| crystal | symmetry | system | theory | remark | CBM effective mass [mₑ] |
|---|---|---|---|---|---|
| Ag1 Cl2 K1 | P-3m1 | - | PBEsol | - | 0.37 |
| MgZn3SSe3 | Pm | -1% biaxial strain in the (001) plane | r²SCAN | - | 0.16 |
| O5 W1 Zr1 | Pm | - | GLLB-SC | doubtful | 0.84 |
| Cd1 H2 O2 | P-3m1 | ε = +4.5% along [11-20], all other strain components zero | r²SCAN+rVV10 | - | 0.33 |
| Bi1 O6 Sr2 Ta1 | Pmm2 | - | PBEsol | - | 2.48 |
| Se5 Ta1 V1 | Pm | biaxially strained by +2% in the (001) plane, cell otherwise fixed | GLLB-SC | - | 1.91 |
| cubic CaF2 | - | - | r²SCAN | - | 0.56 |
| Li1 Na1 O6 Ta2 | R3 | - | r²SCAN | - | 0.92 |
| B1 O4 V1 | I-4 | ε = +1.6% along [110], all other strain components zero | vdW-DF | doubtful | 2.91 |
| Al1 Ga3 P2 Sb2 | Pmm2 | - | PBEsol | doubtful: the gap is so narrow that the bands may be inverted | 0.05 |
| Ge3SiO8 | P2/m | at 10 GPa | PBEsol | - | 0.32 |
| Al1 B5 N6 | Amm2 | - | rev-vdW-DF2 | doubtful | 1.02 |
| Li1 Na1 S2 | P63/mmc | biaxially strained by +3% in the (0001) plane, cell otherwise fixed | WC | - | 0.41 |
| Sb8Se6Te5S | - | sheet, +2% biaxial strain in its plane | LDA | - | 0.19 |
| Be1 Br1 Cl1 | Ima2 | - | LDA | - | 0.32 |
| Ge2 Sb1 Sc1 Te5 | P3m1 | - | rev-vdW-DF2 | doubtful | 0.25 |